crystal  symmetry  system  theory  remark  result
LiMg12Ni4TcO18  P4/nmm  -  r²SCAN+U  -  formation energy -2.48 eV per atom
orthorhombic Ba1 Lu4 Se1 Sn4  Pmmn  -  r²SCAN+rVV10  -  density 8.49 g/cm³; energy above competing phases 56 meV/atom; cohesive energy 4.72 eV/atom; states at Fermi level 0.38 per eV per atom
triclinic B8 Ca4 Ge3 O24 Si1 (21-4)  P-1  on: cation  r2SCAN meta-GGA  -  adsorption energy of H2O on a metal or metalloid ion -1.01 eV; adsorption energy of NH3 on a metal or metalloid ion -1.29 eV; adsorption energy of H2O on a metal or metalloid ion less that of NH3 0.27 eV
orthorhombic Ag1 Ba1 Cu1 Se2  Pnma  -  HSE06 hybrid DFT  -  theoretical least direct gap 1.14 eV; theoretical band gap with spin-orbit coupling 1.09 eV
trigonal Ba3 Ir2 O9  P-3m1  -  r2SCAN meta-GGA  -  density 7.62 g/cm³; energy above competing phases 23 meV/atom; cohesive energy 5.17 eV/atom
monoclinic Nb3 O7 (20-1)  C2/m  -  r2SCAN meta-GGA  -  surface energy 0.85 J/m²
rhombohedral Ba3 H12 K2 Mg2  R-3m  -  r2SCAN meta-GGA  -  magnetic moment 0.00 μB per atom
orthorhombic Cl5 Cu1 K4  Cmcm  -  HSE06 hybrid DFT  -  theoretical band gap 4.10 eV
MgHf4Nb6Sn4C8  P2/m  interstitial He  r2SCAN meta-GGA  -  binding energy of one added He atom -0.57 eV; volume that one added He atom takes up 4.8 Å³
tetragonal Ba1 Bi2 O1 Sr3  I4mm  -  HSE06 hybrid DFT  -  theoretical least direct gap 1.25 eV
orthorhombic Be3 Mg1 Te4  Pmn21  -  a search for surface states (r²SCAN+rVV10)  may differ on a face or cut of like energy  theoretical part of the gap that surface states fill 0.10 eV; theoretical reach of filled surface states into the gap 0.00 eV; theoretical reach of empty surface states into the gap 0.10 eV
monoclinic Cs1 Sb3 Ti3  C2/m  -  r²SCAN+rVV10  the magnetic order is undecided  largest atomic moment 0.54 μB; magnetisation 0.00 T; size of the spin polarisation at Fermi level 0.00 %; lead of parallel spins over the best other order -3 meV per magnetic atom
tetragonal Ga2 Sr1 Te4  I422  -  G0W0 from r²SCAN (with r²SCAN's spin-orbit coupling added)  -  theoretical least direct gap by G0W0 with spin-orbit coupling 1.62 eV; theoretical excess of the least direct gap over the band gap by G0W0 with spin-orbit coupling 0.58 eV
WSi2N4  P63/mmc  -  HSE06 hybrid DFT  -  theoretical band gap 2.60 eV
monoclinic Mo1 Nb1 O4 (001)  P21  -  r2SCAN meta-GGA  -  surface energy 1.35 J/m²
cubic Li1 Sc2 Te4  Fd-3m  -  r²SCAN+rVV10  -  magnetic moment 0.00 μB per atom
orthorhombic Al2 Ca1 Ni1  Cmcm  -  r2SCAN meta-GGA  -  volume 18.6 Å³ per atom
cubic Mo1 Zn12  Im-3  -  r2SCAN meta-GGA  -  density 7.41 g/cm³; energy above competing phases 130 meV/atom; cohesive energy 1.67 eV/atom; states at Fermi level 0.22 per eV per atom
orthorhombic Cu4 Li2 Rb6 S3 Te3 (104)  Amm2  -  r2SCAN meta-GGA  perhaps lowered by a distortion  surface energy 0.24 J/m²
monoclinic Sb1 Se4 Te1  P2/m  -  r²SCAN+D4  -  shear modulus 14 GPa; Young's modulus 37 GPa
Si12B13O24N13  P-6  -  r²SCAN+rVV10  no self-trapped carrier was found  hole self-trapping energy 0.00 eV
K3Cu3W2S7  P21  neutral Cu vacancy, Cu-rich  r2SCAN meta-GGA  -  formation energy 1.30 eV
monoclinic Ca1 O9 Si4 (20-1)  C2  -  r2SCAN meta-GGA  -  surface energy 1.42 J/m²
orthorhombic ordered Ga0.5Al0.5N  Pmc21  -  r2SCAN meta-GGA  -  density 4.76 g/cm³; energy above competing phases 3 meV/atom; cohesive energy 5.14 eV/atom
tetragonal Ge1 La1 Sc1  I4/mmm  spin polarization neglected  r2SCAN meta-GGA  -  density 5.48 g/cm³; cohesive energy 4.75 eV/atom; states at Fermi level 1.232 per eV per atom
2H-NbSe2  -  -  r²SCAN+rVV10  -  barrier to sliding 1.88 meV/Å²; barrier to sliding, at the harder gap if there are two 1.88 meV/Å²
U3ZrN4  Cmmm  -  r2SCAN meta-GGA  -  magnetic moment 0.65 μB per atom
La3CoSi3I  R3m  -  r2SCAN meta-GGA  -  density 5.72 g/cm³; cohesive energy 4.85 eV/atom; states at Fermi level 0.464 per eV per atom
rhombohedral N2 O6 Ra1  R-3m  spin polarization neglected  r²SCAN+rVV10  -  density 4.41 g/cm³; cohesive energy 4.31 eV/atom
tetragonal Ba1 O12 Sr3 Ti4  I4mm  -  HSE06 hybrid DFT  -  complexity factor of the electrons in HSE06 2.1; electron mass in HSE06, in the lightest direction 0.44 mₑ; electron mass in HSE06, in the heaviest direction 7.35 mₑ; least vertical distance from the electrons' band to the next, near its edge, in HSE06 0.23 eV; assured complexity factor of the electrons in HSE06 2.1; assured density-of-states mass of the electrons in HSE06 1.06 mₑ
tetragonal Ge2 La1 Ru2 (105)  I4/mmm  -  DFT (PBEsol)  -  work function 3.65 eV
rhombohedral B1 Cs1 O1 Te1  R-3c  -  r²SCAN+rVV10  -  density 3.43 g/cm³; energy above competing phases 158 meV/atom; cohesive energy 4.58 eV/atom